Computed values

Q: What does HSE06 hybrid DFT give for a 2D slab of Pt3MnO8 (space group R-3m, No. 166) (1 layer) (remark: not the ground state)?
A: The electron affinity is 5.54 eV.